DFT results

Within DFT-r2SCAN, a Ga atom (neighbours O at 1.82, 1.84, 1.88 and 1.88 Å; nearest metal Zn at 3.01 Å; 2.92 Å from the defect) at interstitial H (charge 0; as H on metal; nearest metals Zn at 1.8 Å, Ga at 2.6 Å, Ga at 2.7 Å, Ga at 2.9 Å and Zn at 3.1 Å) in amorphous In-Ga-Zn oxide (In:Ga:Zn = 2:3:1) (remark: a learned potential made the glass; this method's Ga and In couplings were 30 to 70% too small in two measured radicals; the isotropic part lacks core polarization; this form is never the stable one in HSE06) is found to have an A_iso(⁶⁹Ga) of -23.9 MHz, a ⁶⁹Ga principal HFCC (smallest in magnitude) of -23.3 MHz, a ⁶⁹Ga hyperfine principal value (intermediate in magnitude) of -23.7 MHz and a ⁶⁹Ga hyperfine tensor eigenvalue of greatest magnitude of -24.7 MHz.